LaIrSi [P213]; revTPSS; net magnetization 0.00 Bohr magnetons per atom
WYN3 [R3c]; r²SCAN; net magnetization 0.00 Bohr magnetons per atom
PtSnO [R32]; r²SCAN+rVV10; net magnetization 0.00 Bohr magnetons per atom
SnSc2O5 [P-1]; r²SCAN+rVV10; net magnetization 0.00 Bohr magnetons per atom